Calculated properties

r2SCAN run on Au2Se4SiZn (space group Pmn21, no. 31) finished: volume = 24 Å³/atom